monoclinic Cl6HIr (C2/m, #12) by HSE06 → theoretical band gap 0.72 eV
triclinic CuMgO7P2 (P-1, #2) by r2SCAN → bulk over shear modulus 1.94, longitudinal sound speed 7.49 km/s, transverse sound speed 4.15 km/s, mean sound speed 4.62 km/s, Debye temperature 624 K, minimum lattice thermal conductivity 1.8 W/(m K)
orthorhombic Ge4Ir2LaY (Immm, #71) by r2SCAN → colour CIELAB (L*) 70, colour CIELAB (a*) 1, colour CIELAB (b*) -3, colour CIELAB (C*) 3
SrMgPd2Ga4 (R-3m) by r2SCAN → absorption of a small sphere in water (400 to 700 nm) 20 μm²/μm³, absorption of a small sphere in water (700 to 1350 nm) 6.4 μm²/μm³